DFT results

| formula | symmetry | theory | remark | result |
|---|---|---|---|---|
| CuFeO(AsO4) | Pnma | DFT-r2SCAN | not an altermagnet | current spin polarization P (maximized over direction) 0.00 %; maximum altermagnetic splitting ΔE_max 0.00 eV; mean altermagnetic spin-splitting energy ⟨ΔE⟩ 0.000 eV |
| yttrium oxytelluride (Y2O2Te) | P-3m1, No. 164 | r2SCAN+rVV10 | - | calculated band gap E_g 1.02 eV |